Simulation summary

We ran PBEsol on r2SCAN+rVV10 geometries on TiO2:Y,Li (rutile, 2 Y_Ti + 2 Li_i in 8 f.u.) (lowest arrangement found, stress-free, space group Ima2, the ideal rutile cell's axes a ≤ b) (remark: this method missed its lab check) and found that its high-frequency dielectric constant along a is 5.38, its high-frequency dielectric constant along b is 5.38 and its c-axis electronic dielectric constant is 5.78.
When rutile TiO2 with 1 Al for Ti and 1 F for O in 8 formula units (lowest arrangement found, (001) film at 0% biaxial strain, space group Cm, the ideal rutile cell's axes a ≤ b) is calculated with PBEsol on r2SCAN+rVV10 geometries (remark: this method missed its lab check), the high-frequency dielectric constant along a is 6.31, the high-frequency dielectric constant along b is 6.31 and the c-axis electronic dielectric constant is 7.38.
We ran PBEsol on r2SCAN+rVV10 geometries on perovskite CaTiO3 with 2 La for Ca and 2 Al for Ti in 8 formula units (one quasi-random cell, stress-free, space group P1, pseudocubic axes a ≤ b ≤ c) (remark: this method missed its lab check) and found that its high-frequency dielectric constant along a is 5.65, its high-frequency dielectric constant along b is 5.65 and its c-axis electronic dielectric constant is 5.74.
We ran PBEsol on rutile TiO2 with 2 Ti replaced by Al and 1 oxygen vacancy in a supercell of 16 formula units (lowest-energy configuration found, (101) film strained 50% of the way to the MoO2 lattice, space group P1, ideal rutile axes) (remark: the same calculation in PBEsol on the r2SCAN+rVV10 structure missed its lab check; the rutile cell can't hold a distortion that may lower it; for one orientation of the dopants) and found that its high-frequency dielectric constant along a is 5.87, its high-frequency dielectric constant along b is 6.01 and its c-axis electronic dielectric constant is 7.37.
We ran LDA on TiO2 in the rutile structure (epitaxial (111) film, 25% of the misfit to SnO2 accommodated elastically, space group C2/c, undistorted rutile axes with a ≤ b) (remark: the same calculation in PBEsol on the r2SCAN+rVV10 structure missed its lab check; its symmetry isn't settled) and found that its high-frequency dielectric constant along a is 7.36, its high-frequency dielectric constant along b is 7.36 and its c-axis electronic dielectric constant is 8.94.
When B1 MgO with 1 substitutional Ba on the Mg sublattice per 16-formula-unit supercell (stress-free, space group Im-3m, pseudocubic axes a ≤ b ≤ c) is calculated with PBEsol (remark: the same calculation in PBEsol on the r2SCAN+rVV10 structure missed its lab check), the high-frequency dielectric constant along a is 3.41, the high-frequency dielectric constant along b is 3.41 and the c-axis electronic dielectric constant is 3.41.
When perovskite SrTiO3 with 1 Zr for Ti in 8 formula units (stress-free, space group R3, pseudocubic axes a ≤ b ≤ c) is calculated with PBEsol (remark: the same calculation in PBEsol on the r2SCAN+rVV10 structure missed its lab check), the high-frequency dielectric constant along a is 5.76, the high-frequency dielectric constant along b is 5.76 and the c-axis electronic dielectric constant is 5.76.
We ran LDA on perovskite SrTiO3 with 1 La for Sr and 1 Li for Sr in 4 formula units (lowest arrangement found, stress-free, space group Cm, pseudocubic axes a ≤ b ≤ c) (remark: the same calculation in PBEsol on the r2SCAN+rVV10 structure missed its lab check) and found that its high-frequency dielectric constant along a is 6.03, its high-frequency dielectric constant along b is 5.90 and its c-axis electronic dielectric constant is 5.85.
When Sr-doped rutile TiO2 with 2 Sr replacing Ti and 2 O vacancies per 8 formula units (lowest-energy configuration found, relaxed to zero stress, space group P1, parent rutile axes with a ≤ b) is calculated with PBEsol (remark: the same calculation in PBEsol on the r2SCAN+rVV10 structure missed its lab check; the rutile cell is probably only metastable; the rutile cell is partly reconstructed; functionals give different forms of the rutile cell), the high-frequency dielectric constant along a is 4.54, the high-frequency dielectric constant along b is 4.76 and the c-axis electronic dielectric constant is 4.96.
When B1 MgO with 1 substitutional Be on the Mg sublattice per 16-formula-unit supercell ((111) film clamped to the lattice of TiN, space group Cm, pseudocubic axes a ≤ b ≤ c) is calculated with PBEsol (remark: the same calculation in PBEsol on the r2SCAN+rVV10 structure missed its lab check), the high-frequency dielectric constant along a is 3.20, the high-frequency dielectric constant along b is 3.20 and the c-axis electronic dielectric constant is 3.20.
We ran LDA on BaSnO3 in its perovskite form ((110) film at -2% biaxial strain, space group Imma, pseudocubic axes a ≤ b) (remark: the same calculation in PBEsol on the r2SCAN+rVV10 structure missed its lab check; functionals give different space groups) and found that its high-frequency dielectric constant along a is 4.73, its high-frequency dielectric constant along b is 4.73 and its c-axis electronic dielectric constant is 4.68.
We ran PBEsol on the 16-formula-unit anatase TiO2 cell containing 1 Ca_Ti and 1 oxygen vacancy (V_O) (relaxed to zero stress, lowest-energy configuration sampled, SG P1, axes as in ideal anatase, a ≤ b) (remark: the same calculation in PBEsol on the r2SCAN+rVV10 structure missed its lab check; functionals give different space groups) and found that its high-frequency dielectric constant along a is 6.12, its high-frequency dielectric constant along b is 6.36 and its c-axis electronic dielectric constant is 5.86.
When Ruddlesden-Popper-type Sr3Sn2O7 (SG Cmc21, stress = 0, ideal RP axes a ≤ b) is calculated with PBEsol (remark: the same calculation in PBEsol on the r2SCAN+rVV10 structure missed its lab check), the high-frequency dielectric constant along a is 4.19, the high-frequency dielectric constant along b is 4.19 and the c-axis electronic dielectric constant is 4.15.
When a periodic (111) heterostructure of alternating SrTiO3 and BaTiO3 perovskite layers (3 and 1 cation planes in turn, stress-free, space group Cm, pseudocubic axes a ≤ b ≤ c) is calculated with PBEsol (remark: the same calculation in PBEsol on the r2SCAN+rVV10 structure missed its lab check; its symmetry isn't settled), the high-frequency dielectric constant along a is 6.19, the high-frequency dielectric constant along b is 6.14 and the c-axis electronic dielectric constant is 6.11.
We ran LDA on TiO2 in the rutile structure (-3% biaxially strained (110) layer, C2/m symmetry, axes in the ideal rutile setting, a ≤ b) (remark: the same calculation in PBEsol on the r2SCAN+rVV10 structure missed its lab check; functionals give different space groups) and found that its high-frequency dielectric constant along a is 6.95, its high-frequency dielectric constant along b is 7.06 and its c-axis electronic dielectric constant is 8.37.
We ran LDA on Ruddlesden-Popper-type Sr3Ti2O7 ((001) film at +2% biaxial strain, space group Cmc21, the ideal Ruddlesden-Popper cell's axes a ≤ b) (remark: the same calculation in PBEsol on the r2SCAN+rVV10 structure missed its lab check; functionals give different space groups) and found that its high-frequency dielectric constant along a is 5.38, its high-frequency dielectric constant along b is 5.38 and its c-axis electronic dielectric constant is 5.27.